| Formula | Symmetry | Functional | Remark | Heat of formation [eV atom⁻¹] |
|---|---|---|---|---|
| Ag4HF3 | Pm-3m | DFT-r2SCAN | - | -0.73 |
| strontium gold aluminum germanide Sr₂Au₃AlGe₄ | P4̄m2 | SevenNet-0 (machine-learned potential) | - | -0.51 |
| cobalt gold indium antimonide CoAuInSb | P1̄ | DFT-r2SCAN | - | 0.01 |
| MnRu₅Co₆ intermetallic | Cmmm | DFT-PBEsol | - | 0.13 |
| SnPt₂S₂Se₄ | P3m1 | rev-vdW-DF2 | - | -0.40 |
| BaTeWO₆ | P3 | MS2 | doubtful: it includes the strain energy of another functional's geometry | -2.09 |
| CoAu₂In₂ intermetallic | P3̄m1 | PET-OMat-S (machine-learned potential) | - | 0.08 |
| nickel thallium phosphide Ni₅TlP | P4/mmm | DFT (LDA) | - | -0.25 |
| GaAl5B2N8 | P3m1 | DFT-PBEsol | - | -1.12 |
| Pt2GeSi | P4/nmm | DFT-HSE06 | doubtful: it includes the strain energy of another functional's geometry | -0.62 |
| NbCu intermetallic | P4/nmm | SCAN | - | 0.16 |
| ScPt₂Au intermetallic | P4/mmm | PET-OMAD-S (machine-learned potential) | - | -0.94 |
| BaRa₂Sc₃Si₃H₃ | R3 | rMS-RPBEl | - | -0.39 |
| barium palladium arsenide Ba₂Pd₃As₃ | Immm | DFT-PBEsol | - | -0.86 |
| ZrPd₅Ag₂ intermetallic | I4/mmm | MACE-MPA-0 (machine-learned potential) | - | -0.44 |
| RuNiAl₂ intermetallic | P4/mmm | DFT-PBEsol | - | -0.73 |